DFT results

SrNiPdIn5 in Imm2 by r2SCAN meta-GGA → unscreened Drude plasma energy 4.53 eV, lowest unscreened intraband plasma energy over electric-field directions 4.04 eV, lowest volume plasmon energy E_p 11.50 eV, −Re(ε)/Im(ε) at a wavelength of 633 nm 0.39, fraction of incident sunlight absorbed by an opaque specimen 35 %, light transmittance τ_v of a 10 nm layer 23 %